Computed values

Formula & Symmetry & Functional & Remark & Volume [Å³ per atom] \\
\hline
Pu₂Pd₂In & P4/mbm & DFT-LDA & not the ground state & 21 \\
ordered RhAs₀.₅Sb₀.₅ & P2₁/c & r2SCAN meta-GGA & - & 17 \\
SrMg₂Rh & Cmcm & GGA-PBEsol & - & 24 \\
Li2YLuS4 & I-4m2 & MS0 & - & 20 \\
Y₃Sc₂GaSe₆ & Cm & HSE06 hybrid DFT & - & 23 \\
MgCd₃Zn₂Te₃Se₃ & Cm & MACE-MPA-0 (machine-learned potential) & - & 31 \\
Fe₂Pt₃Ni & P4/mmm & EAM (force field) & - & 13 \\
Ta₂VC₂ & R3̄m & PET-OMAD-S (machine-learned potential) & - & 12 \\
Cd₄Zr₃ScBi₄ & I4̄2m & MACE-MPA-0 (machine-learned potential) & - & 26 \\
CaMnF₆ & C2/m & r2SCAN+rVV10 & doubtful: it relaxed to a cell whose proportions differ from the given one's by over 8% & 14 \\
Ti6CuRhPt4 & I4/mmm & vdW-DF3-opt1 & - & 15 \\
Ag₂S₃ & Fdd2 & vdW-DF2 & - & 27 \\
Sc₄CPb₂ & I4/mmm & PET-OMat-S (machine-learned potential) & - & 22 \\
PtPd3Te5Se3 & P1 & r2SCAN+D3(BJ) & - & 23 \\
MgLa₂Al & Fm3̄m & GGA-PBEsol & - & 28 \\
MgLaAg₂ & P6₃/mmc & r2SCAN meta-GGA & - & 24 \\